## SrAgZn2In in Imm2, (010) slab, 8.7 Å film
BEEF-vdW results
DOS near E_F (about ±0.2 eV): 0.501 states/eV per atom

## CaLaSi2 in Cmcm, (001) surface, 16.4 Å film
optB86b-vdW results
work function Φ: 3.8 eV

## CaIr2Sn2 in P4/nmm
PET-MAD-S 1.6 (machine-learned potential) results
remark: without LO-TO splitting
highest-frequency Γ mode without LO–TO splitting: 220 cm⁻¹

## RbAgO2 in Pmmm
HSE12 results
theoretical largest E_g near the Fermi energy: 2.782 eV
theoretical HOMO-LUMO gap: 2.782 eV

## LaRh2CoB in P4/mmm, neutral Co-on-La antisite, 30-atom cell, from the pure elements
vdW-DF-cx results
remark: doubtful: it includes the strain energy of another functional's geometry
formation enthalpy: 3.7 eV

## AgBO2 in I-42d
DFT (PBEsol) results
ΔE_f: -1.4 eV per atom

## KInO2 in R-3m, Zn replacing In, 1 in 7
DFT (r2SCAN) results
theoretical largest E_g near the Fermi energy: 2.670 eV
theoretical HOMO-LUMO gap: 0.000 eV

## ZnP2 in Pna21, Sn replacing P (site 1 of 2), 1 in 16
r²SCAN+rVV10 results
theoretical HOMO-LUMO gap: 0.000 eV